First-principles data

We ran DFT-PBEsol on AlInP$_{2}$ [P3m1] and found that its unit cell dimension a is 3.999 angstrom, its c is 6.585 angstrom, its crystallographic density D$_{x}$ is 3.710 g/cm3 and its average nearest-neighbor distance ⟨d$_{NN}$⟩ is 2.412 angstrom.
When HfZr2WC4 [Cm] is calculated with DFT-PBEsol, the unit cell dimension a is 10.70 angstrom, the cell length b is 3.218 angstrom, the c is 5.573 angstrom, the crystallographic density D$_{x}$ is 10.42 g/cm3, the average nearest-neighbor distance ⟨d$_{NN}$⟩ is 2.238 angstrom and the conventional unit cell angle β is 100.1 deg.
When BiSb$_{3}$S$_{3}$Te$_{3}$ [R3m] (ε_[100] = -2%, uniaxial) is calculated with PBE+D3(BJ), the unit cell dimension a is 4.061 angstrom, the c is 57.33 angstrom, the crystallographic density D$_{x}$ is 6.325 g/cm3, the average nearest-neighbor distance ⟨d$_{NN}$⟩ is 2.828 angstrom, the shortest Bi–X distance (X in the first shell) is 2.733 angstrom and the first-shell Bi bond distance (max.) is 2.745 angstrom.
When VPdSr$_{3}$O$_{6}$ [R-3c] is calculated with PBE+U, the unit cell dimension a is 9.700 angstrom and the c is 11.36 angstrom.